First-principles data

- Ni2Si in Pnma, La on Ni's site, the lowest of the inequivalent sites, rich limits set by the pure elements or spontaneous vacancies, ignoring other compounds: optB86b-vdW on r2SCAN geometries (remark: not checked against measurements) dissolution energy of La from bulk La (Ni-rich) 3.96 eV, dissolution energy of La from bulk La (Si-rich) 3.15 eV
- Pd2Si in P-62m, palladium-site gold, lowest-energy inequivalent site: PBEsol on r2SCAN geometries (remark: not checked against measurements) solution energy of Au relative to bulk Au and bulk Pd 0.88 eV
- Ti2AlC in P63/mmc, interstitial Sb: PBEsol on r2SCAN geometries (remark: not checked against measurements; it pushes an atom of Al off its site) heat of solution of Sb from bulk antimony -0.09 eV
- Ru2Al3 in I4/mmm, ruthenium-site scandium: r2SCAN (remark: not checked against measurements) solution energy of Sc relative to bulk Sc and bulk Ru 1.41 eV
- TaC in Fm-3m, Pd on C's site, rich limits set by the pure elements or spontaneous vacancies, ignoring other compounds: r2SCAN (remark: not checked against measurements) dissolution energy of Pd from bulk Pd (Ta-rich) 3.42 eV, dissolution energy of Pd from bulk Pd (C-rich) 4.05 eV
- TiC in Fm-3m, interstitial chlorine, lowest-energy site, Cl referenced to HCl with H2 as by-product: RPBE on rescaled r2SCAN geometries (remark: not checked against measurements; the lowest interstitial has a host atom off its site, which may take a high barrier to reach) dissolution energy neglecting zero-point vibrations 4.80 eV, solution energy including r2SCAN zero-point energy 4.82 eV
- added silver atom in amorphous SiO2 with OH/Si = 1/6, net charge +2, Fermi energy at midgap, cell average over ground-state sites: PBEsol on r2SCAN geometries (remark: not checked against measurements; the glass is a bond-switching model; an electronic state is unsure) incorporation energy with respect to bulk Ag 5.27 eV, insertion energy relative to an isolated Ag atom 2.18 eV
- single Ir interstitial in low-density amorphous SiO2, net charge +2, Fermi energy at midgap, cell average over ground-state sites: r2SCAN+rVV10 on r2SCAN geometries (remark: not checked against measurements; the glass is a bond-switching model) incorporation energy with respect to bulk Ir 8.01 eV, insertion energy relative to an isolated Ir atom 0.44 eV
- Ti3SiC2 in P6_3/mmc, silicon-site scandium: RPBE on r2SCAN geometries (remark: not checked against measurements) solution energy of Sc relative to bulk Sc and bulk Si 1.49 eV
- IrSi in Pnma, interstitial ruthenium: r2SCAN (remark: not checked against measurements) heat of solution of Ru from bulk ruthenium 2.30 eV
- TiSi2 in Cmcm, silicon-site beryllium, lowest-energy inequivalent site, rich limits bounded by the elemental phases or spontaneous vacancy formation, competing compounds not considered: optB86b-vdW on r2SCAN geometries (remark: not checked against measurements) dissolution energy of Be from bulk Be (Ti-rich) -0.85 eV, dissolution energy of Be from bulk Be (Si-rich) -0.01 eV